Formula & Symmetry & Theory & Result \\
\hline
Zn3CoFe8O16 & P-4m2 & r2SCAN+U & one-dimensional rms displacement of Zn atoms at 298 K 0.073 angstrom; one-dimensional rms displacement of Co atoms at 298 K 0.069 angstrom; one-dimensional rms displacement of Fe atoms at 298 K 0.068 angstrom; one-dimensional rms displacement of O atoms at 298 K 0.071 angstrom \\
tetragonal Ca$_2$Ba$_2$SbAsO & I4mm, #107 & r2SCAN+rVV10 & V/N 28.3 Å³/atom \\